* type-I clathrate Ba4Pt3Si20 (111): DFT-r2SCAN E_surf 0.94 J m⁻²
* Pd2SiZn (100) (P21, #4): DFT-r2SCAN E_surf 1.27 J m⁻²
* FeN4V3 (11-21) (P63/mmc, #194): DFT-r2SCAN E_surf 2.90 J m⁻²
* Cu2S3 (10-11) (P-3m1, #164): DFT-r2SCAN E_surf 0.12 J m⁻²
* Bi4Pb3Pd3 (112) (P4/m, #83): DFT-r2SCAN E_surf 0.45 J m⁻²
* Co2NiPt3 (001) (P21/m, #11): DFT-r2SCAN E_surf 1.74 J m⁻²
* BNi12Pd4 (100) (Im-3m, #229): DFT-r2SCAN E_surf 2.12 J m⁻²
* Al2CsSbTe2 (001) (P-4m2, #115): r²SCAN+rVV10 E_surf 0.37 J m⁻²